DFT results

We ran RPBE on triclinic Rh3Ge2Si (space group No. 1) (remark: +0.15 eV on another face) and found that its DFT-RPBE adsorption energy E_ads of H is -0.10 eV.
We ran r²SCANh on B16As8P7N (space group I-4) and found that its net spin moment is 0.00 Bohr magnetons per atom.
We ran r²SCAN+rVV10 on rhombohedral Sc8C5 (space group No. 166) and found that its enthalpy of formation is -0.60 eV/atom.
We ran r2SCAN meta-GGA on Hg16Cd15TcO16Se16 (space group P1) and found that its V/N is 21.6 Å3/atom.